Formula, Space group, Functional, Result
As2SeS2, Cm, DFT (r2SCAN), calculated minimum vertical gap between the valence and conduction bands 2.28 eV
BeClF, I4̄, r2SCAN0, calculated minimum vertical gap between the valence and conduction bands 8.90 eV; crystal density 2.00 g/cm3; E_hull (compound itself excluded from the hull) 21 meV atom⁻¹
TiCa₂F₆, Immm, hybrid DFT (HSE06), calculated minimum vertical gap between the valence and conduction bands 3.35 eV
CrFeCa₂O₅, Ima2, r2SCAN+U, calculated minimum vertical gap between the valence and conduction bands 1.72 eV
PtLaSb, F4̄3m, hybrid DFT (HSE06), calculated minimum vertical gap between the valence and conduction bands 0.78 eV
Pb2(SO4)F2, C2/c, hybrid DFT (HSE06), calculated minimum vertical gap between the valence and conduction bands 5.17 eV
GaLiH₄, I4₁/amd, hybrid DFT (HSE06), calculated minimum vertical gap between the valence and conduction bands 5.55 eV
Cs₄MoO₆, C2, DFT (r2SCAN), calculated minimum vertical gap between the valence and conduction bands 1.63 eV
TaLaN₂S, P3m1, r2SCAN+rVV10, calculated minimum vertical gap between the valence and conduction bands 1.95 eV
MgNa₂Se₂, C2/m, hybrid DFT (HSE06), calculated minimum vertical gap between the valence and conduction bands 2.97 eV; crystal density 2.94 g/cm3
Al₂MgH₈, P2, hybrid DFT (HSE06), calculated minimum vertical gap between the valence and conduction bands 4.89 eV
TaTlN₂, R3̄m, HSE06+D3, calculated minimum vertical gap between the valence and conduction bands 0.54 eV; crystal density 12.32 g/cm3; E_hull (compound itself excluded from the hull) 286 meV atom⁻¹